Computed values

Formula  Space group  System  lab value  Functional  Remark  Result
tetragonal Ba2IrO6Ta  P4/mmm, #123  -  -  DFT (r2SCAN)  -  density of states within about 0.2 eV of the Fermi level 0.137 states/eV per atom
cubic TiW  Pm-3m, #221  -0.5% (001) biaxial strain  -  PW91  -  density of states within about 0.2 eV of the Fermi level 1.690 states/eV per atom; mean Fermi velocity 4.403 10⁵ m/s; energy relative to the unstrained cell 0.313 meV/atom; mean in-plane stress, positive in tension -0.808 GPa
Au  Fm-3m  -  shear modulus = 27 GPa (fcc), Young's modulus = 74.5 GPa (polycrystal, cast), C11 = 186 GPa (fcc, single crystal, 298 K), C12 = 163 GPa (fcc, 298 K)  DFT (r2SCAN)  -  density of states within about 0.2 eV of the Fermi level 0.271 states/eV per atom; mean Fermi velocity 14.21 10⁵ m/s; shear modulus (Hill average) 17.92 GPa; Young's modulus (Hill average) 51.75 GPa; elastic constant C11 168.3 GPa; elastic constant C12 147.2 GPa
tetragonal HfNi2Si2  I4/mmm, #139  +2% (001) biaxial strain  -  rVV10+SOC  -  density of states within about 0.2 eV of the Fermi level 0.483 states/eV per atom
TiTa2Nb2N5  C2/m  +1% biaxial strain in the (001) plane, other dimensions held  -  DFT (PBE)  -  density of states within about 0.2 eV of the Fermi level 0.370 states/eV per atom; energy relative to the unstrained cell 4.547 meV/atom; mean in-plane stress, positive in tension 6.960 GPa
hexagonal BrN2ScV2  P-6m2, #187  uniaxial strain ∥ [1-100]: +4.5%  -  WC  -  density of states within about 0.2 eV of the Fermi level 0.759 states/eV per atom
trigonal MoSe2Te2Ti  P3m1, #156  -  -  DFT (LDA)  doubtful  density of states within about 0.2 eV of the Fermi level 0.416 states/eV per atom
B20 NiSi  P213, #198  +1% (001) biaxial strain  -  DFT (PBEsol)  -  density of states within about 0.2 eV of the Fermi level 0.350 states/eV per atom
hexagonal BrNbP  P-6m2, #187  -  -  DFT (PBE)  doubtful  density of states within about 0.2 eV of the Fermi level 0.396 states/eV per atom
Ru5Pt  P-6m2  -  -  DFT (LDA)  -  density of states within about 0.2 eV of the Fermi level 0.906 states/eV per atom
L10 CoPd  -  +2% (001) biaxial strain  unstrained CoPd (phase not stated): ordered moment = 1.97 μB (for Co, neutron diffraction)  vdW-DF  -  density of states within about 0.2 eV of the Fermi level 1.400 states/eV per atom; mean Fermi velocity 2.913 10⁵ m/s; spin polarisation near the Fermi level -82.38 %; largest spin moment on one atom 1.875 μB
monoclinic C2Si3  Cm, #8  -  -  optB88-vdW  -  density of states within about 0.2 eV of the Fermi level 0.119 states/eV per atom